Si(111), with one H on each top Si atom, then modified (added H: 5.2 per nm²), recoil ejection of SiH3 from the surface, kick along the outward normal to the group SiH3 as a whole, which has 1 Si-Si bond to the surface and whose Si lies 0.55 Å below the highest atom, 1.15 nm² cell at 0 K, one trajectory after a recoil of 3.931 eV
functional: r²SCAN molecular dynamics
change in SiH3 height from 0 to 10.56 fs: 0.50 angstrom
change in SiH3 height from 0 to 23.3 fs: 1.02 angstrom
change in SiH3 height from 0 to 38.7 fs: 1.52 angstrom
change in SiH3 height from 0 to 58.5 fs: 2.00 angstrom
change in SiH3 height from 0 to 87.1 fs: 2.50 angstrom